{"compound": "monoclinic La5YTa2O14", "space_group": "C2/m, monoclinic", "method": "MACE-MPA-0 (machine-learned potential)", "energy of formation [eV per atom]": -3.5}
{"compound": "orthorhombic Sn3GeO8", "space_group": "Pmmm, orthorhombic", "system": "point defect Bi_Sn (site 1 of 3), 1 of 6 replaced", "method": "PBEsol", "calculated widest gap near the Fermi level [eV]": 1.056, "calculated gap between filled and empty levels [eV]": 0.000}
{"compound": "tetragonal Ti2CN", "space_group": "I41/amd, tetragonal", "method": "LDA", "density of states within about 0.4 eV of the Fermi level [states/eV per atom]": 0.315}
{"compound": "Ga4AsP3", "space_group": "P-43m", "system": "neutral Ga vacancy, 32-atom cell", "method": "LDA", "remark": "doubtful: the moment doesn't fit the electron count, so bands are partly filled on this k-mesh", "calculated widest gap near the Fermi level [eV]": 0.709, "calculated gap between filled and empty levels [eV]": 0.000, "expt.": "GaP0.75As0.25 (alloy, F-43m): band gap 2.12 eV (300 K, indirect, single-crystal epitaxial film, optical measurement)"}
{"compound": "tetragonal ZnZr2", "space_group": "I4/mmm, tetragonal", "system": "neutral point defect V_Zn, simulation box of 27 atoms", "method": "r²SCAN+rVV10", "density of states within about 0.4 eV of the Fermi level [states/eV per atom]": 0.883}
{"compound": "tetragonal Cd4Te2SeS", "space_group": "P-42m, tetragonal", "method": "SevenNet-l3i5 (machine-learned potential)", "shear modulus (Hill average) [GPa]": 12.76, "Young's modulus (Hill average) [GPa]": 34.57, "highest zone-centre vibration of the computed cell [cm⁻¹]": 227.9, "energy of mixing from Cd4Se3S and Cd4Te3S in the P-43m structure [meV/atom]": 7.176, "Poisson's ratio (Hill average)": 0.354, "longitudinal speed of sound in a polycrystal [km/s]": 3.269}
{"compound": "tetragonal IrCuAl2", "space_group": "P4/mmm, tetragonal", "method": "PET-OMAD-S (machine-learned potential)", "volume [Å³ per atom]": 13}
{"compound": "monoclinic SnGeO4", "space_group": "P21/c, monoclinic", "system": "(001) facet, 4.9-Å-thick slab", "method": "HSE06", "calculated band gap [eV]": 2.4}
{"compound": "InGa7Se8", "space_group": "P-42m", "method": "r²SCAN+SOC", "remark": "doubtful: it includes the strain energy of another functional's geometry", "energy of mixing from InSe and GaSe in the I4/mcm structure [meV/atom]": 25.01}
{"compound": "MoReS4", "space_group": "C2/m", "system": "sheet, 2 layers", "method": "LDA (VWN)", "calculated band gap [eV]": 0.0}
{"compound": "Hg3S2Se", "space_group": "Cm", "system": "(010) surface, 12.6 Å film", "method": "PBEsol", "mean distance to the nearest neighbour [Å]": 2.512, "distance between the film's outermost nuclei [Å]": 11.12, "shortest distance between two atoms [Å]": 2.475}
{"compound": "trigonal CdZnO2", "space_group": "P3m1, trigonal", "system": "point defect Co_Zn, 1 of 9 replaced", "method": "PBEsol", "remark": "doubtful: the moment doesn't fit the electron count, so bands are partly filled on this k-mesh", "net spin moment of the cell [μB]": 3.125, "largest spin moment on one atom [μB]": 2.588}